Computed values

Crystal	Case	Method	Remark	Result
t-ZrO2 (001) slab in vacuum (P42/nmc, 6 cation layers)	reference cell for hkl: 3.6 × 3.6 × 5.2 Å, adsorbate loading per face: 1 H2O per 26 Å²	HSE06 on r²SCAN+rVV10 geometries	not checked against measurements; the film left that phase as it relaxed, and what it became depends on the search	surface excess energy per unit area relative to the parent crystal and gaseous H2O at 0 K, averaged over both sides 0.244 J/m2; E_rel w.r.t. monoclinic P21/c bulk and H2O(g) at 0 K 160.9 meV per cation
freestanding (101)-oriented Hf0.5Zr0.5O2 thin film 16 cation layers thick, cut from the ferroelectric orthorhombic Pca2_1 phase	[001] polar axis, Hf and Zr on alternating atomic planes, pristine surfaces	LDA on r²SCAN+rVV10 geometries	not checked against measurements; unsure, as the film's gap is nearly or fully closed in r2SCAN+rVV10; includes the effect of the field from its faces' net charge; it may have no barrier to the lower form; only metastable	surface excess energy per unit area relative to the parent crystal, averaged over both sides 2.307 J/m2; total energy relative to the bulk m-phase (P21/c) 374.5 meV per cation
freestanding HfO2 membrane with (001) faces and 2 cation layers, derived from the centrosymmetric Pbcn polymorph	4.9 x 5.7 x 5.2 Å reference cell for hkl, uncovered surfaces	r²SCAN+rVV10	not checked against measurements; the film left that phase as it relaxed, and what it became depends on the search	surface excess energy per unit area relative to the parent crystal, averaged over both sides 1.699 J/m2; total energy relative to the bulk m-phase (P21/c) 1603.3 meV per cation; magnitude of the vacuum-level step across the film 0.00 eV